DFT results

[r²SCAN, from the optical spectrum] Tm₃As₂S₃ (#139), wavelength: 1064, thickness: 10: intraband plasma frequency = 5.30 eV
[r²SCAN, from the optical spectrum] Zr₁₃Tc₂ (#87): intraband plasma frequency = 2.46 eV
[r²SCAN, from the optical spectrum] ordered CaIn₁.₂Al₁.₈ (#166): intraband plasma frequency = 5.08 eV
[PBEsol, from the optical spectrum] Sr₂LaBiAlO₄ (#129), wavelength: 633, thickness: 10: intraband plasma frequency = 3.65 eV
[r²SCAN+rVV10, from the optical spectrum] Ga₄GeN₅ (#82): intraband plasma frequency = 3.89 eV
[PBEsol, from the optical spectrum] AlTi₄Si₂N₈ (#160), wavelength: 555, thickness: 200: intraband plasma frequency = 3.65 eV
[r²SCAN, from the optical spectrum] Mg₂Ga₄Al (#139): intraband plasma frequency = 5.05 eV
[r²SCAN, from the optical spectrum] MnSn₂Sb₃Te₂ (#166): intraband plasma frequency = 4.07 eV